Calculations on the (101) surface of TaPt2 in Pnma with r2SCAN yield a work function φ of 4.73 eV.
With r2SCAN, we obtain for the (0001) surface of Sc3B5Bi in P-3m1 a work function φ of 4.35 eV.
Calculations on the (111) surface of Ba2RuTaO6 in Fm-3m with r2SCAN yield a work function φ of 3.28 eV.
Calculations on Mg2ScSi2 (001) in P4/mbm with r2SCAN yield a work function φ of 3.49 eV.
Calculations on GeSbSm2 (111) in Cmcm with r2SCAN yield a work function φ of 3.71 eV.
With PBEsol, we obtain for the (001) surface of TiSb2 in C2/m a work function φ of 4.86 eV.
With r2SCAN, we obtain for Os2TaTi (111) in Fm-3m a work function φ of 3.76 eV.
Calculations on AlNb6Tc7 (8-3-52) in R-3 with r2SCAN yield a work function φ of 3.94 eV.
Calculations on Lu5N20Pd4Zr10 (021) in C2/m with r2SCAN yield a work function φ of 3.57 eV.
Calculations on the (10-12) surface of La2Ni2Se in P63/mmc with r2SCAN yield a work function φ of 2.55 eV.
Calculations on Al2Ru (0001) in P6_222 with r2SCAN yield a work function φ of 4.58 eV.
With r2SCAN, we obtain for NiZr3 (011) in Pnma (no spin) a work function φ of 3.28 eV.
Calculations on AgIn2Th4Zr (411) in I4/mcm with r2SCAN yield a work function φ of 3.51 eV.
Calculations on the (111) surface of Cu6GaGe in P4/mmm with r2SCAN yield a work function φ of 4.62 eV.
With r2SCAN, we obtain for NTi2Zn (001) in C2/m a work function φ of 4.44 eV.
Calculations on Hf9Li3N11 (001) in P2/m with r2SCAN yield a work function φ of 2.64 eV.